PtSnZr2S8 (space group #12), ordered C2/m structure with 33% unlike-atom pairs | GFN1-xTB (tight binding) | energy difference ΔE with respect to the C2/m arrangement having 67% dissimilar-atom pairs: 50.78 meV atom⁻¹